Relaxed structures from a DFT study of the reaction OH* + tBuOH → OtBu* + H2O (surface group's replacement) on hydroxylated hexagonal La2O3(0001), with 10.0 OH per nm²

They can include metastable forms and reference structures, such as a clean host or a free molecule. Learned potentials proposed many of the starting structures, and made any amorphous part.

A slab (C4H22La36O61), relaxed in r2SCAN+rVV10 with the first 45 atoms held:
123
Lattice="11.7859 0 0 -5.893 10.2069 0 0 0 30" pbc="T T F"
O 1.963 1.134 6
O 5.891 1.134 6
O 9.82 1.134 6
O -0.001 4.536 6
O 3.927 4.536 6
O 7.856 4.536 6
O -1.966 7.938 6
O 1.963 7.938 6
O 5.891 7.938 6
La -0.001 2.267 6.603
La 3.928 2.267 6.603
La 7.856 2.267 6.603
La -1.965 5.67 6.603
La 1.963 5.67 6.603
La 5.892 5.67 6.603
La -3.93 9.072 6.603
La -0.001 9.072 6.603
La 3.928 9.072 6.603
O 3.926 0 8.106
O 7.855 0 8.106
O 11.784 0 8.106
O 1.962 3.402 8.106
O 5.891 3.402 8.106
O 9.82 3.402 8.106
O -0.002 6.805 8.106
O 3.926 6.805 8.106
O 7.855 6.805 8.106
La 1.96 1.131 9.585
La 5.888 1.131 9.585
La 9.817 1.131 9.585
La -0.005 4.533 9.585
La 3.924 4.533 9.585
La 7.853 4.533 9.585
La -1.969 7.936 9.585
La 1.96 7.936 9.585
La 5.888 7.936 9.585
O -0.004 2.265 10.241
O 3.924 2.265 10.241
O 7.853 2.265 10.241
O -1.968 5.668 10.241
O 1.96 5.668 10.241
O 5.889 5.668 10.241
O -3.933 9.07 10.241
O -0.004 9.07 10.241
O 3.924 9.07 10.241
O 5.88 1.049 12.013
O 1.893 1.163 12.037
O 9.886 1.174 12.048
O 5.883 7.933 11.959
O 3.971 4.568 12.1
O 7.78 4.574 12.079
O -1.913 7.882 12.123
O 1.939 7.909 12.133
O 0.005 4.558 12.253
La 3.906 2.216 12.674
La 7.856 2.224 12.689
La -2.058 5.625 12.747
La 5.882 5.778 12.727
La -3.966 9.08 12.738
La -0.001 9.074 12.661
La -0.003 2.244 12.803
La 2.046 5.648 12.755
La 3.991 9.11 12.751
O 5.849 2.789 14.205
O 6.017 9.874 14.206
O 2.498 3.181 14.333
O 9.21 3.28 14.315
O -4.038 7.152 14.303
O 4.046 7.251 14.296
O 3.641 0.147 14.415
O 8.115 0.281 14.44
H 5.88 3.66 14.679
O 0.039 8.685 15.006
O 1.736 5.807 15.147
O -1.656 5.871 15.117
O 5.852 5.195 15.239
O -0.073 2.36 15.353
La 5.893 0.797 15.75
La 1.948 1.296 15.718
La 5.897 7.806 15.716
La 8.075 4.731 15.806
La 9.659 1.455 15.872
La 3.687 4.588 15.859
La -2.009 8.025 15.897
La 2.089 7.989 15.919
La -0.005 4.639 16.179
O 4.207 9.371 16.636
O 4.168 2.269 16.715
O 7.411 2.491 16.71
O -4.166 9.415 16.908
O 3.9 6.587 17.262
O -3.871 6.709 17.301
O 0.068 6.89 17.28
O 1.839 3.538 17.404
O -1.944 3.741 17.362
H 7.61 2.338 17.642
H 4.044 9.339 17.584
O -1.203 9.675 17.557
O 1.482 9.78 17.571
H 4.06 2.249 17.67
H -4.082 8.819 17.66
H 0.613 9.638 17.99
H -1.942 10.087 18.012
H -0.034 7.298 18.144
H 9.59 3.293 18.174
H 7.995 6.509 18.237
H 3.897 6.692 18.216
H 8.278 0.447 18.292
H 1.942 3.5 18.358
O 9.024 1.127 18.598
H 4.892 9.41 19.421
H -0.382 1.631 19.496
H 3.199 8.92 19.689
C 9.448 0.834 19.932
C 4.001 9.581 20.031
C 10.615 1.761 20.241
H -1.489 2.806 20.224
H 7.443 0.43 20.631
H 7.939 2.123 20.782
C 8.277 1.09 20.88
H 4.244 9.316 21.063
H -0.758 1.548 21.229
H 8.56 0.913 21.92

A slab (C4H22La36O61), relaxed in r2SCAN+rVV10 with the first 45 atoms held:
123
Lattice="11.7859 0 0 -5.893 10.2069 0 0 0 30" pbc="T T F"
O 1.963 1.134 6
O 5.891 1.134 6
O 9.82 1.134 6
O -0.001 4.536 6
O 3.927 4.536 6
O 7.856 4.536 6
O -1.966 7.938 6
O 1.963 7.938 6
O 5.891 7.938 6
La -0.001 2.267 6.603
La 3.928 2.267 6.603
La 7.856 2.267 6.603
La -1.965 5.67 6.603
La 1.963 5.67 6.603
La 5.892 5.67 6.603
La -3.93 9.072 6.603
La -0.001 9.072 6.603
La 3.928 9.072 6.603
O 3.926 0 8.106
O 7.855 0 8.106
O 11.784 0 8.106
O 1.962 3.402 8.106
O 5.891 3.402 8.106
O 9.82 3.402 8.106
O -0.002 6.805 8.106
O 3.926 6.805 8.106
O 7.855 6.805 8.106
La 1.96 1.131 9.585
La 5.888 1.131 9.585
La 9.817 1.131 9.585
La -0.005 4.533 9.585
La 3.924 4.533 9.585
La 7.853 4.533 9.585
La -1.969 7.936 9.585
La 1.96 7.936 9.585
La 5.888 7.936 9.585
O -0.004 2.265 10.241
O 3.924 2.265 10.241
O 7.853 2.265 10.241
O -1.968 5.668 10.241
O 1.96 5.668 10.241
O 5.889 5.668 10.241
O -3.933 9.07 10.241
O -0.004 9.07 10.241
O 3.924 9.07 10.241
O 5.905 1.058 12.013
O 1.885 1.178 12.043
O 9.888 1.159 12.042
O 5.891 7.933 11.958
O 4.004 4.552 12.077
O 7.809 4.572 12.11
O -1.954 7.922 12.133
O 1.885 7.875 12.108
O -0.004 4.555 12.256
La 3.924 2.208 12.695
La 7.887 2.223 12.688
La 2.067 5.632 12.733
La -2.043 5.65 12.747
La 5.884 5.777 12.729
La -4.005 9.114 12.747
La -0.006 9.088 12.675
La 3.934 9.057 12.72
La -0.006 2.252 12.804
O 5.949 2.776 14.224
O 4.004 7.067 14.236
O 5.656 9.858 14.239
O 2.587 3.241 14.344
O 9.376 3.216 14.323
O -4.057 7.328 14.335
O 8.098 0.114 14.36
O 3.607 0.236 14.429
H 5.912 3.653 14.686
O -0.08 8.7 15.029
O 1.595 5.846 15.088
O -1.748 5.875 15.118
O 5.951 5.202 15.229
O 0.106 2.328 15.39
La 9.914 1.153 15.637
La 5.838 7.779 15.744
La 5.959 0.809 15.81
La 3.706 4.745 15.779
La 2.201 1.435 15.928
La 8.108 4.59 15.857
La -2.146 8.042 15.882
La 1.964 7.98 15.902
La -0.039 4.6 16.079
O 7.802 2.272 16.669
O 4.458 2.576 16.732
O 4.037 9.221 16.743
O -4.491 9.489 16.791
O 7.856 6.675 17.231
O 1.905 3.66 17.345
O 3.841 6.526 17.314
O -0.039 6.913 17.307
O -1.742 10.025 17.372
O 1.309 9.746 17.546
H 7.97 1.993 17.579
H -4.082 9.298 17.642
H 3.658 9.396 17.612
H 4.333 2.439 17.676
O -1.948 4.217 17.71
H 0.594 9.277 17.993
H 10.009 2.743 18.198
H 7.76 6.664 18.187
H 3.873 6.949 18.175
O 10.119 1.737 18.283
H 2.139 3.813 18.264
H -1.976 4.946 18.337
H 0.012 6.952 18.267
H -1.508 10.094 18.301
H 5.348 9.702 19.032
H 0.852 1.589 19.13
C 10.543 1.446 19.623
H 3.671 9.733 19.636
H 0.138 3.109 19.68
C 0.15 2.029 19.842
C 4.677 10.14 19.774
H 8.541 1.654 20.398
H 9.496 3.146 20.46
C 9.536 2.062 20.591
H 5.023 9.866 20.772
H 0.504 1.83 20.857
H 9.806 1.849 21.627

A slab (C4H22La36O61), relaxed in r2SCAN+rVV10 with the first 45 atoms held:
123
Lattice="11.7859 0 0 -5.893 10.2069 0 0 0 30" pbc="T T F"
O 1.963 1.134 6
O 5.891 1.134 6
O 9.82 1.134 6
O -0.001 4.536 6
O 3.927 4.536 6
O 7.856 4.536 6
O -1.966 7.938 6
O 1.963 7.938 6
O 5.891 7.938 6
La -0.001 2.267 6.603
La 3.928 2.267 6.603
La 7.856 2.267 6.603
La -1.965 5.67 6.603
La 1.963 5.67 6.603
La 5.892 5.67 6.603
La -3.93 9.072 6.603
La -0.001 9.072 6.603
La 3.928 9.072 6.603
O 3.926 0 8.106
O 7.855 0 8.106
O 11.784 0 8.106
O 1.962 3.402 8.106
O 5.891 3.402 8.106
O 9.82 3.402 8.106
O -0.002 6.805 8.106
O 3.926 6.805 8.106
O 7.855 6.805 8.106
La 1.96 1.131 9.585
La 5.888 1.131 9.585
La 9.817 1.131 9.585
La -0.005 4.533 9.585
La 3.924 4.533 9.585
La 7.853 4.533 9.585
La -1.969 7.936 9.585
La 1.96 7.936 9.585
La 5.888 7.936 9.585
O -0.004 2.265 10.241
O 3.924 2.265 10.241
O 7.853 2.265 10.241
O -1.968 5.668 10.241
O 1.96 5.668 10.241
O 5.889 5.668 10.241
O -3.933 9.07 10.241
O -0.004 9.07 10.241
O 3.924 9.07 10.241
O 5.877 1.059 12.014
O 1.898 1.181 12.025
O 5.892 7.923 11.955
O 9.878 1.167 12.055
O 3.987 4.567 12.093
O 7.795 4.576 12.084
O -1.921 7.89 12.144
O 1.925 7.898 12.117
O -0.005 4.552 12.288
La 3.907 2.225 12.684
La 7.855 2.224 12.695
La -2.056 5.623 12.749
La 2.054 5.651 12.743
La 5.881 5.776 12.731
La -3.99 9.115 12.737
La 0.009 9.082 12.655
La 0.005 2.217 12.812
La 3.979 9.087 12.75
O 5.872 2.8 14.21
O 5.862 9.871 14.152
O 4.074 7.118 14.259
O 3.599 0.211 14.426
O 8.061 0.236 14.411
O 2.535 3.228 14.361
O 9.219 3.247 14.361
O -4.005 7.338 14.367
H 5.931 3.667 14.688
O -0.037 8.672 14.997
O -1.71 5.821 15.137
O 1.686 5.872 15.112
O 0.027 2.328 15.343
O 5.972 5.207 15.253
La 5.869 7.836 15.727
La 5.876 0.806 15.755
La 9.756 1.373 15.785
La 3.734 4.716 15.787
La -2.071 7.991 15.82
La 2.11 1.393 15.87
La 8.114 4.645 15.951
La 1.984 8.009 15.962
La 0.026 4.595 16.083
O 4.008 9.279 16.543
O 7.588 2.327 16.745
O 4.378 2.519 16.733
O -3.914 6.831 17.221
O -4.931 9.759 17.191
O 3.873 6.583 17.301
O -0.017 6.932 17.3
O -1.978 9.968 17.316
O 1.897 3.609 17.371
O -1.862 3.78 17.422
H 4.061 9.362 17.5
O 1.181 9.814 17.551
H 7.606 2.06 17.671
H 4.206 2.376 17.668
H -4.172 9.489 17.724
H -0.131 0.439 17.985
H 0.521 9.276 18.005
H -1.695 3.193 18.164
H -3.914 6.86 18.181
H -1.724 10.048 18.239
O 10.88 0.995 18.331
H 2.084 3.638 18.312
H 3.902 6.719 18.251
H -0.091 6.886 18.257
H 5.529 8.898 19.516
H 3.754 9.057 19.492
H 8.584 1.044 19.561
C 10.705 0.726 19.73
H 9.498 2.506 20.014
C 4.676 9.425 19.952
H 1.039 0.769 20.145
C 9.421 1.425 20.152
H 0.236 2.342 20.275
C 0.129 1.275 20.48
H 4.633 9.192 21.018
H 9.212 1.236 21.207
H 0.031 1.131 21.558

A slab (C4H22La36O61), relaxed in r2SCAN+rVV10 with the first 45 atoms held:
123
Lattice="11.7859 0 0 -5.893 10.2069 0 0 0 30" pbc="T T F"
O 1.963 1.134 6
O 5.892 1.134 6
O 9.82 1.134 6
O -0.001 4.536 6
O 3.927 4.536 6
O 7.856 4.536 6
O -1.966 7.938 6
O 1.963 7.938 6
O 5.892 7.938 6
La -0.001 2.267 6.603
La 3.928 2.267 6.603
La 7.856 2.267 6.603
La -1.965 5.67 6.603
La 1.963 5.67 6.603
La 5.892 5.67 6.603
La -3.93 9.072 6.603
La -0.001 9.072 6.603
La 3.928 9.072 6.603
O 3.926 0 8.106
O 7.855 0 8.106
O 11.784 0 8.106
O 1.962 3.402 8.106
O 5.891 3.402 8.106
O 9.82 3.402 8.106
O -0.002 6.805 8.106
O 3.926 6.805 8.106
O 7.855 6.805 8.106
La 1.96 1.131 9.585
La 5.888 1.131 9.585
La 9.817 1.131 9.585
La -0.005 4.533 9.585
La 3.924 4.533 9.585
La 7.853 4.533 9.585
La -1.969 7.936 9.585
La 1.96 7.936 9.585
La 5.888 7.936 9.585
O -0.004 2.265 10.241
O 3.924 2.265 10.241
O 7.853 2.265 10.241
O -1.968 5.668 10.241
O 1.96 5.668 10.241
O 5.889 5.668 10.241
O -3.933 9.07 10.241
O -0.004 9.07 10.241
O 3.924 9.07 10.241
O 5.879 1.05 12.013
O 1.893 1.161 12.037
O 9.888 1.174 12.049
O 5.883 7.933 11.959
O 3.97 4.567 12.101
O 7.78 4.574 12.078
O -1.912 7.882 12.123
O 1.939 7.911 12.134
O 0.006 4.558 12.252
La 3.904 2.214 12.674
La 7.856 2.223 12.689
La -2.058 5.624 12.746
La 5.882 5.778 12.727
La -3.965 9.078 12.738
La -0.002 9.075 12.661
La -0.002 2.244 12.804
La 2.046 5.65 12.753
La 3.992 9.111 12.751
O 5.845 2.788 14.206
O 6.024 9.871 14.209
O 2.493 3.173 14.335
O 9.21 3.283 14.314
O -4.039 7.144 14.301
O 4.045 7.255 14.296
O 3.641 0.141 14.415
O 8.114 0.287 14.438
H 5.879 3.659 14.679
O 0.042 8.686 15.006
O 1.738 5.803 15.146
O -1.651 5.874 15.113
O 5.849 5.196 15.239
O -0.076 2.358 15.355
La 1.943 1.287 15.718
La 5.896 7.806 15.715
La 5.894 0.797 15.75
La 8.074 4.737 15.801
La 9.655 1.458 15.874
La 3.685 4.581 15.857
La -2.005 8.024 15.898
La 2.089 7.986 15.92
La -0.004 4.637 16.177
O 4.207 9.372 16.631
O 4.164 2.265 16.716
O 7.407 2.495 16.708
O -4.171 9.408 16.912
O 3.899 6.586 17.26
O -3.861 6.707 17.307
O 0.068 6.889 17.278
O 1.835 3.541 17.408
O -1.948 3.75 17.356
H 7.61 2.342 17.639
H 4.05 9.322 17.579
O -1.199 9.676 17.555
O 1.491 9.779 17.573
H 4.067 2.238 17.673
H -4.088 8.799 17.655
H 0.623 9.638 17.993
H -1.943 10.082 18.008
H -0.029 7.298 18.142
H 9.583 3.309 18.171
H 8.031 6.489 18.238
H 3.896 6.666 18.217
H 8.283 0.452 18.295
H 1.956 3.499 18.36
O 9.014 1.148 18.598
H 5.08 9.633 19.342
H -0.483 1.919 19.546
H 3.471 8.928 19.651
C 9.458 0.866 19.928
C 4.195 9.679 19.983
C 10.495 1.923 20.282
H 10.044 2.918 20.292
H 7.513 0.192 20.587
H 7.796 1.926 20.806
C 8.258 0.939 20.869
H 4.5 9.427 21.001
H -0.865 1.735 21.27
H 8.554 0.759 21.905

A slab (C4H20La36O60), relaxed in r2SCAN+rVV10 with the first 45 atoms held:
120
Lattice="11.7859 0 0 -5.893 10.2069 0 0 0 30" pbc="T T F"
O 1.963 1.134 6
O 5.891 1.134 6
O 9.82 1.134 6
O -0.001 4.536 6
O 3.927 4.536 6
O 7.856 4.536 6
O -1.966 7.938 6
O 1.963 7.938 6
O 5.891 7.938 6
La -0.001 2.267 6.603
La 3.928 2.267 6.603
La 7.856 2.267 6.603
La -1.965 5.67 6.603
La 1.963 5.67 6.603
La 5.892 5.67 6.603
La -3.93 9.072 6.603
La -0.001 9.072 6.603
La 3.928 9.072 6.603
O 3.926 0 8.106
O 7.855 0 8.106
O 11.784 0 8.106
O 1.962 3.402 8.106
O 5.891 3.402 8.106
O 9.82 3.402 8.106
O -0.002 6.805 8.106
O 3.926 6.805 8.106
O 7.855 6.805 8.106
La 1.96 1.131 9.585
La 5.888 1.131 9.585
La 9.817 1.131 9.585
La -0.005 4.533 9.585
La 3.924 4.533 9.585
La 7.853 4.533 9.585
La -1.969 7.936 9.585
La 1.96 7.936 9.585
La 5.888 7.936 9.585
O -0.004 2.265 10.241
O 3.924 2.265 10.241
O 7.853 2.265 10.241
O -1.968 5.668 10.241
O 1.96 5.668 10.241
O 5.889 5.668 10.241
O -3.933 9.07 10.241
O -0.004 9.07 10.241
O 3.924 9.07 10.241
O 5.884 1.047 12.011
O 1.901 1.161 12.045
O 9.884 1.176 12.034
O 5.886 7.928 11.951
O 3.981 4.562 12.095
O 7.789 4.57 12.085
O -1.915 7.893 12.112
O 1.921 7.907 12.142
O -0.015 4.562 12.276
La 3.912 2.219 12.679
La 7.861 2.22 12.683
La 2.041 5.635 12.733
La 5.892 5.78 12.725
La -0.009 9.079 12.677
La 3.992 9.112 12.736
La -0.004 2.237 12.797
La -2.071 5.654 12.759
La -3.97 9.074 12.751
O 5.882 2.757 14.214
O 5.982 9.848 14.179
O 2.46 3.226 14.3
O 9.23 3.272 14.333
O -4.067 7.119 14.269
O 4.017 7.267 14.315
O 3.648 0.18 14.444
O 8.144 0.225 14.392
H 5.862 3.629 14.685
O 1.686 5.841 15.103
O 0.002 8.697 15.054
O 5.822 5.185 15.222
O -1.692 5.916 15.157
O -0.087 2.315 15.33
La 1.969 1.334 15.717
La 5.898 7.815 15.715
La 5.878 0.799 15.803
La 3.656 4.641 15.837
La 8.049 4.721 15.787
La 2.104 8.013 15.836
La 9.629 1.398 15.859
La -0.025 4.597 16.075
La -1.984 8.026 16.057
O 4.18 2.357 16.642
O 7.395 2.521 16.731
O -4.123 9.365 16.773
O 4.452 9.479 16.818
O 3.847 6.648 17.232
O 7.869 6.612 17.297
O 0.053 6.856 17.301
O 1.803 9.963 17.331
O -1.905 3.621 17.363
O 1.808 3.564 17.366
H 4.051 2.2 17.581
H 7.572 2.291 17.649
H 3.874 9.392 17.586
H -4.265 9.162 17.7
O -1.168 9.831 17.728
H 1.16 9.82 18.032
H 3.859 6.769 18.185
H 0.168 7.035 18.237
H 1.966 3.484 18.309
H -2.096 3.653 18.303
H 7.857 6.57 18.256
H 2.646 0.83 18.839
H -3.149 8.469 19.079
C -1.45 9.839 19.1
H -1.579 7.669 19.205
H 4.068 1.763 19.378
C 3.532 0.813 19.48
C -2.156 8.54 19.528
H 6.28 0.656 19.644
H 0.486 9.093 19.759
C -0.161 9.96 19.927
H 3.197 0.746 20.518
H -2.279 8.488 20.612
H -0.372 10.014 20.998

A slab (C4H20La36O60), relaxed in r2SCAN+rVV10 with the first 45 atoms held:
120
Lattice="11.7859 0 0 -5.893 10.2069 0 0 0 30" pbc="T T F"
O 1.963 1.134 6
O 5.891 1.134 6
O 9.82 1.134 6
O -0.001 4.536 6
O 3.927 4.536 6
O 7.856 4.536 6
O -1.966 7.938 6
O 1.963 7.938 6
O 5.891 7.938 6
La -0.001 2.267 6.603
La 3.928 2.267 6.603
La 7.856 2.267 6.603
La -1.965 5.67 6.603
La 1.963 5.67 6.603
La 5.892 5.67 6.603
La -3.93 9.072 6.603
La -0.001 9.072 6.603
La 3.928 9.072 6.603
O 3.926 0 8.106
O 7.855 0 8.106
O 11.784 0 8.106
O 1.962 3.402 8.106
O 5.891 3.402 8.106
O 9.82 3.402 8.106
O -0.002 6.805 8.106
O 3.926 6.805 8.106
O 7.855 6.805 8.106
La 1.96 1.131 9.585
La 5.888 1.131 9.585
La 9.817 1.131 9.585
La -0.005 4.533 9.585
La 3.924 4.533 9.585
La 7.853 4.533 9.585
La -1.969 7.936 9.585
La 1.96 7.936 9.585
La 5.888 7.936 9.585
O -0.004 2.265 10.241
O 3.924 2.265 10.241
O 7.853 2.265 10.241
O -1.968 5.668 10.241
O 1.96 5.668 10.241
O 5.889 5.668 10.241
O -3.933 9.07 10.241
O -0.004 9.07 10.241
O 3.924 9.07 10.241
O 5.886 1.051 12.01
O 1.899 1.156 12.043
O 9.883 1.176 12.04
O 5.89 7.926 11.951
O 3.983 4.563 12.096
O 7.791 4.571 12.083
O -1.922 7.897 12.118
O 1.92 7.907 12.137
O -0.014 4.562 12.272
La 3.911 2.216 12.68
La 7.859 2.224 12.683
La 2.044 5.639 12.732
La 5.891 5.779 12.727
La -0.009 9.082 12.672
La 3.991 9.106 12.736
La 0.001 2.238 12.797
La -2.068 5.652 12.756
La -3.978 9.076 12.755
O 5.878 2.771 14.211
O 5.935 9.841 14.179
O 2.466 3.22 14.302
O 9.23 3.272 14.339
O -4.059 7.14 14.289
O 4.027 7.221 14.29
O 3.651 0.201 14.442
O 8.131 0.23 14.402
H 5.882 3.636 14.693
O -0.005 8.703 15.037
O 1.682 5.84 15.099
O -1.697 5.901 15.147
O 5.858 5.191 15.245
O -0.06 2.316 15.329
La 2.001 1.35 15.747
La 5.884 7.811 15.72
La 5.883 0.801 15.796
La 9.662 1.401 15.828
La 3.672 4.658 15.813
La 8.069 4.722 15.819
La 2.092 8.014 15.844
La -1.999 8.03 16.016
La -0.018 4.606 16.081
O 4.203 2.386 16.648
O 7.446 2.476 16.725
O -4.168 9.345 16.713
O 4.319 9.434 16.788
O 3.858 6.623 17.235
O 7.94 6.638 17.342
O 0.04 6.866 17.275
O -1.876 3.607 17.373
O 1.839 3.57 17.37
O 1.641 9.844 17.407
H 4.013 2.301 17.586
H -4.114 9.101 17.64
H 3.802 9.361 17.6
H 7.554 2.249 17.654
O -1.271 9.83 17.703
H 0.869 9.559 17.915
H 3.862 6.782 18.182
H 0.046 7.047 18.218
H 1.924 3.592 18.326
H 9.687 3.582 18.306
H 7.896 6.54 18.297
H 2.705 1.085 18.834
H 5.21 1.947 19.046
C -1.389 10.076 19.081
H 6.483 0.756 19.322
H -3.51 9.627 19.345
C 3.067 0.264 19.461
C 5.443 1.002 19.545
H -1.638 7.971 19.529
H 0.029 8.556 19.717
C -1.024 8.809 19.871
H 3.007 0.588 20.504
H 5.353 1.165 20.622
H -1.184 8.938 20.945

A slab (C4H20La36O60), relaxed in r2SCAN+rVV10 with the first 45 atoms held:
120
Lattice="11.7859 0 0 -5.893 10.2069 0 0 0 30" pbc="T T F"
O 1.963 1.134 6
O 5.891 1.134 6
O 9.82 1.134 6
O -0.001 4.536 6
O 3.927 4.536 6
O 7.856 4.536 6
O -1.966 7.938 6
O 1.963 7.938 6
O 5.891 7.938 6
La -0.001 2.267 6.603
La 3.928 2.267 6.603
La 7.856 2.267 6.603
La -1.965 5.67 6.603
La 1.963 5.67 6.603
La 5.892 5.67 6.603
La -3.93 9.072 6.603
La -0.001 9.072 6.603
La 3.928 9.072 6.603
O 3.926 0 8.106
O 7.855 0 8.106
O 11.784 0 8.106
O 1.962 3.402 8.106
O 5.891 3.402 8.106
O 9.82 3.402 8.106
O -0.002 6.805 8.106
O 3.926 6.805 8.106
O 7.855 6.805 8.106
La 1.96 1.131 9.585
La 5.888 1.131 9.585
La 9.817 1.131 9.585
La -0.005 4.533 9.585
La 3.924 4.533 9.585
La 7.853 4.533 9.585
La -1.969 7.936 9.585
La 1.96 7.936 9.585
La 5.888 7.936 9.585
O -0.004 2.265 10.241
O 3.924 2.265 10.241
O 7.853 2.265 10.241
O -1.968 5.668 10.241
O 1.96 5.668 10.241
O 5.889 5.668 10.241
O -3.933 9.07 10.241
O -0.004 9.07 10.241
O 3.924 9.07 10.241
O 5.891 1.05 12.01
O 1.901 1.16 12.043
O 9.882 1.175 12.042
O 5.89 7.928 11.951
O 3.99 4.563 12.094
O 7.791 4.569 12.085
O -1.928 7.898 12.122
O 1.918 7.904 12.136
O -0.018 4.563 12.272
La 3.918 2.217 12.68
La 7.86 2.224 12.684
La 2.045 5.636 12.727
La 5.893 5.782 12.733
La -0.011 9.08 12.671
La 3.988 9.101 12.737
La 0.004 2.238 12.792
La -2.072 5.651 12.761
La -3.984 9.082 12.757
O 5.886 2.764 14.221
O 5.906 9.849 14.184
O 2.479 3.232 14.294
O 9.228 3.266 14.346
O -4.064 7.17 14.295
O 4.038 7.201 14.287
O 3.652 0.211 14.439
O 8.135 0.211 14.407
H 5.888 3.631 14.698
O -0.018 8.702 15.033
O 1.674 5.848 15.087
O -1.718 5.891 15.153
O -0.038 2.329 15.318
O 5.875 5.184 15.252
La 5.883 7.811 15.732
La 5.888 0.793 15.805
La 2.023 1.371 15.75
La 9.7 1.382 15.802
La 3.675 4.676 15.799
La 2.084 8.015 15.839
La 8.073 4.689 15.853
La -2.022 8.03 16
La -0.018 4.615 16.079
O 4.229 2.408 16.65
O 7.5 2.416 16.739
O -4.194 9.369 16.707
O 4.286 9.42 16.8
O 3.843 6.614 17.239
O 7.928 6.639 17.33
O 0.028 6.866 17.269
O -1.851 3.603 17.379
O 1.849 3.579 17.359
O 1.585 9.792 17.433
H 4.035 2.325 17.587
H -4.08 9.206 17.646
H 3.771 9.355 17.613
H 7.601 2.154 17.661
O -1.326 9.827 17.695
H 0.802 9.482 17.908
H 3.826 6.781 18.185
H 0.036 7.037 18.213
H -2.063 3.586 18.315
H 1.947 3.62 18.314
H 7.875 6.647 18.289
H 2.663 1.077 18.849
H 5.175 1.926 19.066
C -1.434 10.059 19.077
H 6.444 0.724 19.308
H -3.556 9.616 19.363
C 3.026 0.251 19.47
C 5.408 0.973 19.547
H -1.683 7.944 19.495
H -0.019 8.53 19.706
C -1.074 8.781 19.853
H 2.976 0.572 20.514
H 5.329 1.12 20.627
H -1.242 8.896 20.927

A slab (C4H20La36O60), relaxed in r2SCAN+rVV10 with the first 45 atoms held:
120
Lattice="11.7859 0 0 -5.893 10.2069 0 0 0 30" pbc="T T F"
O 1.963 1.134 6
O 5.892 1.134 6
O 9.82 1.134 6
O -0.001 4.536 6
O 3.927 4.536 6
O 7.856 4.536 6
O -1.966 7.938 6
O 1.963 7.938 6
O 5.892 7.938 6
La -0.001 2.267 6.603
La 3.928 2.267 6.603
La 7.856 2.267 6.603
La -1.965 5.67 6.603
La 1.963 5.67 6.603
La 5.892 5.67 6.603
La -3.93 9.072 6.603
La -0.001 9.072 6.603
La 3.928 9.072 6.603
O 3.926 0 8.106
O 7.855 0 8.106
O 11.784 0 8.106
O 1.962 3.402 8.106
O 5.891 3.402 8.106
O 9.82 3.402 8.106
O -0.002 6.805 8.106
O 3.926 6.805 8.106
O 7.855 6.805 8.106
La 1.96 1.131 9.585
La 5.888 1.131 9.585
La 9.817 1.131 9.585
La -0.005 4.533 9.585
La 3.924 4.533 9.585
La 7.853 4.533 9.585
La -1.969 7.936 9.585
La 1.96 7.936 9.585
La 5.888 7.936 9.585
O -0.004 2.265 10.241
O 3.924 2.265 10.241
O 7.853 2.265 10.241
O -1.968 5.668 10.241
O 1.96 5.668 10.241
O 5.889 5.668 10.241
O -3.933 9.07 10.241
O -0.004 9.07 10.241
O 3.924 9.07 10.241
O 5.898 1.05 12.012
O 9.88 1.172 12.021
O 5.888 7.923 11.952
O 1.902 1.177 12.053
O 3.993 4.564 12.078
O 7.803 4.572 12.105
O -1.932 7.904 12.106
O 1.899 7.889 12.152
O -0.02 4.558 12.277
La 3.927 2.221 12.686
La 7.879 2.218 12.691
La 2.041 5.615 12.727
La 5.896 5.777 12.715
La -3.984 9.096 12.748
La -0.022 9.082 12.671
La 3.975 9.106 12.732
La -0.019 2.224 12.811
La -2.06 5.668 12.765
O 5.888 9.868 14.145
O 5.923 2.751 14.221
O 2.535 3.269 14.317
O -4.057 7.184 14.277
O 3.995 7.258 14.332
O 3.649 0.22 14.443
O 8.182 0.17 14.404
O 9.269 3.228 14.354
H 5.862 3.624 14.684
O -0.045 8.703 15.044
O 1.649 5.834 15.091
O 5.834 5.193 15.205
O -1.721 5.911 15.171
O -0.02 2.328 15.337
La 5.911 7.824 15.691
La 5.912 0.804 15.823
La 2.043 1.39 15.76
La 3.664 4.703 15.846
La 8.052 4.679 15.796
La 2.033 7.995 15.79
La 9.707 1.337 15.869
La -0.045 4.597 16.093
La -2.047 8.041 16.062
O 4.239 2.425 16.645
O 7.418 2.505 16.762
O -4.095 9.407 16.795
O 4.953 9.697 17.088
O 7.832 6.577 17.25
O 3.863 6.808 17.196
O 2.023 9.979 17.249
O 0.039 6.871 17.288
O -1.893 3.572 17.375
O 1.847 3.639 17.38
H -4.855 9.547 17.385
H 4.139 2.278 17.589
H 7.668 2.334 17.675
H 4.272 9.427 17.715
O -1.135 9.881 17.657
H 7.782 6.808 18.18
H 3.891 6.876 18.154
H 0.146 7.051 18.225
H 1.7 9.952 18.152
H 1.982 3.54 18.325
H -2.068 3.611 18.318
H 2.806 0.972 18.907
H -3.188 8.665 18.899
C -1.385 9.84 19.035
H -1.711 7.687 19.078
H 4.333 1.778 19.376
C -2.219 8.602 19.399
C 3.725 0.875 19.492
H 0.516 8.915 19.517
H 6.416 0.486 19.611
C -0.065 9.792 19.816
H 3.446 0.808 20.547
H -2.386 8.53 20.477
H -0.232 9.741 20.895
